The band of the antisymmetric deformation of CH3 bonded to N (2 modes per cell) at the reacting site after the step O-HfCl3* + MeNH2 → O-HfCl2(NHMe)* + HCl (earlier: HfCl4 binds at O-H and loses Cl as HCl) on α-cristobalite SiO2(101) with 4.9 single silanols per nm² (1.6 nm² cell) was studied in GGA-PBEsol (remark: not checked against measurements; another conformer than in r2SCAN+rVV10; the product may have lower forms; rough, from few k-points), where its infrared intensity (per cell, summed over both in-plane directions) equals 17 km/mol.

The band of the skeletal bend at C bonded to three C and N (mixed with the skeletal bend at Mo bonded to four N; rock of CH3 bonded to C; one mode per cell) at the reacting site after the step N-H* + Mo(NtBu)2(NMe2)2 → N-Mo(NtBu)2(NMe2)* + HNMe2 on (0001) face of beta-Si₃N₄ carrying 6.0 NH₂ sites and 6.0 NH sites per nm² (1.5 nm² cell) was studied in rev-vdW-DF2 (remark: not checked against measurements; the product may have lower forms), where its infrared intensity (per cell, field normal to the surface) equals 0.5 km/mol.